DFT results

## β-PbO [Pbcm], +1.2% biaxial strain in the (100) plane
r2SCAN+rVV10 results
longest distance from O to its first shell of neighbours: 2.493 Å
strain normal to the (100) plane: -0.598 %

## triclinic C4H6N4O3Se2 [P-1], at a pressure of 3 GPa
HSE06+D3 results
longest distance from O to its first shell of neighbours: 1.610 Å
change in volume: -12.97 %

## orthorhombic Ba2HfOS3 [Immm]
HSE06 hybrid DFT results
longest distance from O to its first shell of neighbours: 2.057 Å

## B-Ta2O5, (100) in-plane biaxial strain of +2%
HSE06 hybrid DFT results
longest distance from O to its first shell of neighbours: 2.207 Å
strain normal to the (100) plane: -0.989 %

## CaCuO2 [Cmmm], -1.5% biaxial strain in the (010) plane
r2SCAN meta-GGA results
longest distance from O to its first shell of neighbours: 1.942 Å
strain normal to the (010) plane: 0.538 %

## In2GaAlO6 [Cm], -0.5% biaxial strain in the (010) plane
r2SCAN meta-GGA results
longest distance from O to its first shell of neighbours: 2.180 Å
strain normal to the (010) plane: 0.322 %

## orthorhombic K2TlPO4 [Imm2], (001) in-plane biaxial strain of -1.5%
HSE06 hybrid DFT results
longest distance from O to its first shell of neighbours: 1.549 Å
strain normal to the (001) plane: 0.892 %

## orthorhombic AgS2TaO7 [Cmcm], (100) in-plane biaxial strain of -1.6%
r2SCAN+D3(BJ) results
longest distance from O to its first shell of neighbours: 1.917 Å

## SnZrO3 [Amm2], +0.5% biaxial strain in the (010) plane
HSE06 hybrid DFT results
longest distance from O to its first shell of neighbours: 2.265 Å
strain normal to the (010) plane: -0.377 %

## CaPtO3 [Cmcm]
r2SCAN meta-GGA results
longest distance from O to its first shell of neighbours: 2.054 Å

## C17H15NO4 [P1], at 1.5 GPa
HSE06+D3 results
longest distance from O to its first shell of neighbours: 1.229 Å
change in volume: -8.909 %

## orthorhombic HfSnO4 [Pmn21], uniaxially strained by +1% along [001]
r2SCAN meta-GGA results
longest distance from O to its first shell of neighbours: 2.090 Å
mean transverse strain: -0.367 %

## monoclinic CuZnS2O8 [C2/m], (001) in-plane biaxial strain of +0.75%
HSE06 hybrid DFT results
longest distance from O to its first shell of neighbours: 1.486 Å
strain normal to the (001) plane: -0.572 %

## monoclinic Ca2Nb2O7 [C2/m], (001) in-plane biaxial strain of -1%
r2SCAN meta-GGA results
longest distance from O to its first shell of neighbours: 1.918 Å
strain normal to the (001) plane: 1.247 %

## S2As2O9 [P21/c], at 2 GPa
r2SCAN+D3(BJ) results
longest distance from O to its first shell of neighbours: 1.758 Å
change in volume: -7.654 %

## VMo2NbO8 [P2/m], -0.5% biaxial strain in the (100) plane
r2SCAN meta-GGA results
longest distance from O to its first shell of neighbours: 2.042 Å
strain normal to the (100) plane: 0.599 %